Simulation summary

At the DFT (r2SCAN) level, monoclinic AgSi₂BO₆ (#15) (600 K) shows a median speed (heat carriers along the best direction) of 3.4 km/s and a median lifetime (heat carriers along the best direction) of 0.47 ps.
At the r2SCAN+rVV10 level, I-Cu₂WSe₄ (600 K) shows a median speed (heat carriers along the best direction) of 1.3 km/s and a median lifetime (heat carriers along the best direction) of 10 ps.
According to r2SCAN+rVV10, rhombohedral Mg₂SeBr₂ (#166) (300 K) has a median speed (heat carriers along the best direction) of 1.9 km/s and a median lifetime (heat carriers along the best direction) of 7.7 ps.
According to r2SCAN+rVV10, Sr2BiAlSe5 (Cmc21) (at 600 K) has a median speed (heat carriers along the worst direction) of 1.4 km/s and a median lifetime (heat carriers along the worst direction) of 7.5 ps.
According to r2SCAN+U, tetragonal Sr₃Fe₂O₄Cl₂ (#139) (600 K) has a median speed (heat carriers along the best direction) of 2.4 km/s and a median lifetime (heat carriers along the best direction) of 1.2 ps.
At the r2SCAN+rVV10 level, hexagonal Sr₃SbN (#194) (300 K) shows a median speed (heat carriers along the best direction) of 2.8 km/s and a median lifetime (heat carriers along the best direction) of 3.6 ps.
According to DFT (r2SCAN), Ba2YCu5S6 (C2/m) (at 300 K) has a median speed (heat carriers along the worst direction) of 1.5 km/s and a median lifetime (heat carriers along the worst direction) of 11 ps.
At the DFT (r2SCAN) level, trigonal BaBPO₅ (#152) (600 K) shows a median speed (heat carriers along the worst direction) of 2.0 km/s and a median lifetime (heat carriers along the worst direction) of 4.0 ps.
According to r2SCAN+rVV10, SrAl2Te2Se2 (Cccm) (at 600 K) has a median speed (heat carriers along the best direction) of 1.5 km/s and a median lifetime (heat carriers along the best direction) of 2.2 ps.
At the r2SCAN+U+rVV10 level, monoclinic KMgMnCl₆ (#15) (300 K) shows a median speed (heat carriers along the worst direction) of 1.1 km/s and a median lifetime (heat carriers along the worst direction) of 3.1 ps.
According to r2SCAN+rVV10, triclinic CsSnSe₃ (#2) (300 K) has a median speed (heat carriers along the best direction) of 1.2 km/s and a median lifetime (heat carriers along the best direction) of 6.8 ps.
At the r2SCAN+rVV10 level, monoclinic PaOBr₃ (#12) (300 K) shows a median speed (heat carriers along the worst direction) of 0.81 km/s and a median lifetime (heat carriers along the worst direction) of 6.5 ps.
At the r2SCAN+U level, monoclinic MnPtSbO₆ (#15) (600 K) shows a median speed (heat carriers along the worst direction) of 1.7 km/s and a median lifetime (heat carriers along the worst direction) of 6.2 ps.
According to DFT (r2SCAN), monoclinic Sr₂Bi₂O₂Se₃ (#12) (600 K) has a median speed (heat carriers along the worst direction) of 1.1 km/s and a median lifetime (heat carriers along the worst direction) of 4.6 ps.
According to r2SCAN+rVV10, monoclinic KGeH (#11) (300 K) has a median speed (heat carriers along the worst direction) of 1.3 km/s and a median lifetime (heat carriers along the worst direction) of 9.1 ps.
According to r2SCAN+rVV10, WMo3Se4S4 (P3m1) (at 300 K) has a median speed (heat carriers along the worst direction) of 1.4 km/s and a median lifetime (heat carriers along the worst direction) of 120 ps.
According to r2SCAN+rVV10, monoclinic Cs₂NiP₂S₆ (#14) (300 K) has a median speed (heat carriers along the worst direction) of 1.3 km/s and a median lifetime (heat carriers along the worst direction) of 13 ps.
At the r2SCAN+U level, orthorhombic ordered W₀.₅Mo₀.₅O₂ (#65) (300 K) shows a median speed (heat carriers along the best direction) of 3.3 km/s and a median lifetime (heat carriers along the best direction) of 16 ps.
At the r2SCAN+rVV10 level, hexagonal GdUH₂I₄ (#187) (600 K) shows a median speed (heat carriers along the worst direction) of 1.3 km/s and a median lifetime (heat carriers along the worst direction) of 41 ps.
According to r2SCAN+rVV10, rhombohedral P₂TeSe₆ (#146) (300 K) has a median speed (heat carriers along the best direction) of 1.2 km/s and a median lifetime (heat carriers along the best direction) of 9.0 ps.
At the DFT (r2SCAN) level, monoclinic ZnSeF (#5) (300 K) shows a median speed (heat carriers along the best direction) of 1.6 km/s and a median lifetime (heat carriers along the best direction) of 14 ps.
According to DFT (r2SCAN), monoclinic TlCr₃S₅ (#12) (600 K) has a median speed (heat carriers along the worst direction) of 0.94 km/s and a median lifetime (heat carriers along the worst direction) of 2.0 ps.
At the r2SCAN+rVV10 level, LaZnSbS (R-3m) (at 300 K) shows a median speed (heat carriers along the best direction) of 1.4 km/s and a median lifetime (heat carriers along the best direction) of 13 ps.
At the DFT (r2SCAN) level, SmBi2O4Br (P4/mmm) (at 600 K) shows a median speed (heat carriers along the best direction) of 1.9 km/s and a median lifetime (heat carriers along the best direction) of 7.0 ps.